Sc2Pd3Al (P-3m1); PET-OMat-S (machine-learned potential); bulk modulus: 120 GPa
tetragonal AgHg2GaS4 (I-42m); hybrid DFT (HSE06); calculated band gap: 1.22 eV
triclinic Ta4AgAu (P1); hybrid DFT (HSE06); calculated band gap: 0.00 eV
hexagonal CaMg3 (P6_3/mmc), hafnium substitutional on calcium, site fraction 1/12; DFT (r2SCAN); density of states within about 0.4 eV of the Fermi level: 0.571 states/eV per atom
tetragonal MnNi6In (P4/mmm); DFT-PBEsol; density of states within about 0.4 eV of the Fermi level: 1.160 states/eV per atom; spin polarisation near the Fermi level: 2.84 %; largest spin moment on one atom: 3.014 μB
tetragonal Ba2Pd4ZnAs3 (P-4m2), platinum substitutional on palladium (site 2 of 3), site fraction 1/16; DFT (r2SCAN) (remark: doubtful: the cells may differ in a second way, such as a distortion that only some of them made, so their differences needn't come from the stated change); substitution energy: 0.02 eV
Zr3AlC2 MAX phase, zinc substitutional on aluminum, site fraction 1/6; DFT (r2SCAN); density of states within about 0.4 eV of the Fermi level: 0.333 states/eV per atom
orthorhombic U2PdS4 (Fdd2), copper substitutional on palladium, site fraction 1/4; SevenNet-l3i5 (machine-learned potential); substitution energy: 0.68 eV
monoclinic PdAgF4(100) slab (C2/m), film thickness 3.6 Å; PBEsol+DMFT; largest lasting moment of a d shell in the paramagnet: 1.589 μB; largest instantaneous moment of a d shell: 1.718 μB
monoclinic Ag2In2Te3Se (Pc); PET-OMat-S (machine-learned potential); bulk modulus: 37 GPa
monoclinic LaBiO2Se(010) slab (P2_1/m), film thickness 8.1 Å; DFT (r2SCAN); calculated band gap: 2.60 eV
hexagonal MgNi(10-10) slab (P6_3/mmc), film thickness 4.3 Å; r2SCAN+rVV10; work function: 3.77 eV
trigonal Al5BN3As3 (P3m1), selenium substitutional on arsenic (site 3 of 3), site fraction 1/12; DFT (r2SCAN); lattice constant a: 3.429 Å; lattice constant c: 17.34 Å; mean distance from the doped site to its 4 nearest neighbours: 2.412 Å; change in volume per atom: 0.497 %
rhombohedral SrCdAsI (R-3m); HSE06+D3; calculated smallest direct gap: 1.446 eV
orthorhombic Ca3Cu2O5(010) slab (Immm), film thickness 5.7 Å; WC; ionization potential: 3.56 eV
rhombohedral Y8SiSe3S4 (R-3m), tellurium substitutional on selenium, site fraction 1/6; DFT (r2SCAN); density of states within about 0.4 eV of the Fermi level: 0.360 states/eV per atom
rhombohedral GeBi2Te4 (R-3m); DFT (LDA); calculated widest gap near the Fermi level: 0.610 eV; calculated gap between filled and empty levels: 0.610 eV [experiment: band gap 0.18 eV]
α-NiMoO4, ruthenium substitutional on nickel (site 1 of 2), site fraction 1/4; WC; net spin moment of the cell: 6 μB; largest spin moment on one atom: 1.523 μB
W2TiMoTe8 (P3m1), Bi substituting for Te (site 8 of 8), 1 in 24; r2SCAN+rVV10; density of states within about 0.4 eV of the Fermi level: 0.331 states/eV per atom
NaCl-type NpS(001) slab, film thickness 8.1 Å; DFT-PBEsol; work function: 2.86 eV
Cs2RbAsF6 (Fm-3m), (110) surface, 13.3 Å film; DFT (r2SCAN); electron affinity: 0.68 eV
monoclinic CuMnBiSe3(001) slab (P2_1/m), film thickness 16.5 Å; r2SCAN+rVV10 (remark: not the ground state; doubtful: it includes the strain energy of another functional's geometry); surface energy: 0.65 J/m²
monoclinic Ag2Cu7 (C2/m), neutral copper vacancy (next to 3 Ag and 9 Cu), 27-atom host supercell, Ag-rich regime; DFT-PBEsol; formation energy: 1.22 eV
trigonal LaNiO6I (P312); r2SCAN+rVV10 (remark: doubtful); hole mass (harmonic mean over directions): 4.038 m_e